DFT results

Zn4SeTe3 [P4/mmm]; LDA (remark: without LO-TO splitting); highest Γ-point phonon frequency: 164 1/cm
rhombohedral TiAsPS6 [R3, #146]; LDA; reciprocal of the direction-averaged inverse hole effective mass: 1.116 m₀
A15 V3Ge [Pm-3n], +2.4% uniaxial strain along [110]; r²SCAN; near-Fermi-level density of states (DOS, window half-width ≈ 0.2 eV): 1.336 states/eV per atom; strain-induced change in total energy: 3.018 meV atom⁻¹; uniaxial tensile stress (negative in compression): 4.033 GPa
K2TlInCl8 [I-4], at 2 GPa; HSE; calculated electronic band gap: 3.99 eV
trigonal Mg2Al2S2Se3 [P-3m1, #164]; HSE06+D3 (remark: without LO-TO splitting); highest Γ-point phonon frequency: 583 1/cm
orthorhombic Al3InN2PAs [Pmm2, #25]; TASK; calculated electronic band gap: 0.00 eV
monoclinic GaAl3N4 [C2/m, #12]; MACE-MPA-0 (machine-learned potential); ΔHf: -0.93 eV per atom
TiW2C2 [Immm]; GGA-PBEsol; bulk elastic modulus: 271 GPa
AgCuF6 [R-3], +2.4% biaxial strain in the (11-20) plane, other dimensions held; SevenNet-0 (machine-learned potential); strain-induced change in total energy: 3.075 meV atom⁻¹; mean in-plane normal stress in the tension-positive convention: 1.303 GPa
Cs3KI4 [Cmmm]; GGA-PBEsol; bulk elastic modulus: 10 GPa
monoclinic CaYCuS3 [C2/m, #12]; SG4; reciprocal of the direction-averaged inverse hole effective mass: 0.487 m₀
trigonal CsK2ScP2O8 [P-3m1, #164], ε_[11-20] = +2.4%, uniaxial; vdW-DF2; strain-induced change in total energy: 3.259 meV atom⁻¹; uniaxial tensile stress (negative in compression): 2.902 GPa